Simulation summary

Crystal, Space group, System, Functional, Remark, Result
triclinic GaPOS3, No. 1, "neutral O vacancy (V_O), 36-atom supercell", DFT (PBEsol), -, calculated widest DOS gap near the Fermi level EF 2.232 eV; calculated energy gap between occupied and unoccupied states 2.232 eV
orthorhombic TaCo2B4(001), No. 71, 12.4 Å thick layer, HISS, -, electronic density of states near the Fermi level (within about 0.2 eV) 0.286 states/eV per atom
hexagonal Hf2CSi, No. 194, "substitutional Ga impurity at the Si site (Ga_Si), 1 out of 8", DFT (PBEsol), -, electronic density of states near the Fermi level (within about 0.4 eV) 0.326 states/eV per atom
trigonal HgZn2Te3(11-20), No. 156, 8.8 Å thick layer, PET-OMat-S (machine-learned potential), -, surface energy σ 0.15 J m-2
orthorhombic ordered PtGe0.5Si0.5, No. 51, -, DFT (PBEsol), without LO-TO splitting, top zone-centre optical mode 342 cm⁻¹
HfS3, P21/m, "Al substituting for Hf, 1 in 8", r2SCAN+D3(BJ), -, net magnetic moment of the simulation cell (spin only) 1 μ_B; largest local spin magnetic moment μ_spin 0.145 μ_B
monoclinic BaScAuS3(010), No. 11, 3.9 Å thick layer, HSE06 hybrid DFT, -, calculated electronic band gap 3.67 eV
L21 TaCo2Al, -, "substitutional Si impurity at the Al site (Si_Al), 1 out of 8", PBEsol+DMFT, -, maximum dynamically screened moment of a d shell in the paramagnetic state 0.486 μ_B; instantaneous d-shell moment (maximum over sites) 1.449 μ_B